- defect complex of an oxygen vacancy and an added fluorine atom near the a-HfO2/a-InGa3Zn2O8 heterointerface, 0.2 Å into the amorphous HfO2 from interface 1: HISS (remark: one site in one model; includes a wider rearrangement of the stack; a lower structure may be missing; not checked against measurements) binding energy (positive if bound) relative to a free F atom (Fermi level at the VBM of amorphous InGa3Zn2O8) 1.09 eV, binding energy (positive if bound) relative to a free F atom (Fermi level at mid-gap of amorphous InGa3Zn2O8) 3.00 eV, binding energy (positive if bound) relative to a free F atom (Fermi level at the CBM of amorphous InGa3Zn2O8) 4.90 eV
- Ga dangling bond (backed by three As) with added F near the interface of Al2O3 on In0.5Ga0.5As(110), 0.8 Å into the In0.5Ga0.5As from interface 2, the lower (110) face of In0.5Ga0.5As against Al2O3: r2SCAN meta-GGA (remark: one site in one model; the site was built around H, so may be tight; a lower structure may be missing; a nearby site is lower; a lower state of another sort isn't counted; not checked against measurements) binding energy (positive if bound) relative to a free F atom (charge 0 before and after) 5.44 eV, binding energy (positive if bound) relative to a free F atom (Fermi level at the VBM of In0.5Ga0.5As) 4.53 eV, binding energy (positive if bound) relative to a free F atom (Fermi level at mid-gap of In0.5Ga0.5As) 4.63 eV, binding energy (positive if bound) relative to a free F atom (Fermi level at the CBM of In0.5Ga0.5As) 4.72 eV